DFT results

[r2SCAN+rVV10] ZrO₂ in the amorphous state, one Kr atom, at one cell's bottleneck, in a ring of 5 Zr and 5 O atoms, centred 1.78 Å from the nearest atom of the undisturbed glass, closest contact Kr to O 2.50 Å, at the transition state (remark: a learned potential made the glass; bonds of the glass change; a lower path may be missing): Bader charge of Kr = -0.02 e, largest displacement of an atom of the glass = 1.72 Å, strain energy of the glass = 3.57 eV
[r2SCAN+rVV10] HfO₂ in the amorphous state, one Kr atom, at one cell's lowest site, centred 0.72 Å from the nearest atom of the undisturbed glass, closest contact Kr to O 2.62 Å, at rest (remark: a learned potential made the glass; bonds of the glass change): Bader charge of Kr = 0.01 e, largest displacement of an atom of the glass = 2.53 Å, strain energy of the glass = 1.39 eV, strain energy that stays once the gas is removed = 0.97 eV